Calculated properties

r2SCAN ΔSCF on r2SCAN+rVV10 geometries run on fluorinated (-111) face of monoclinic-phase HfO2 carrying 18.3 fluorine atoms per square nanometer, surface Hf atom (bonded to 3 O and 4 F, and to Cl of the adsorbate; 2.1 Å below the adsorbate-free surface's top heavy atom) beside intact adsorbed AlMe2Cl, coverage 0.76 per nm² (remark: its lab check passed, but had no case like this; the surface is metastable, as it has a lower form; a bond of the surface opens; less sure, as electrons probably drifted into a level that the hole pulls down; less sure for a transition metal in a compound) finished: Hf 4f7/2 chemical shift referenced to the substrate's own Hf 4f7/2 line = 0.97 eV, final-state term of ΔEB(Hf 4f7/2) relative to the substrate peak = 0.11 eV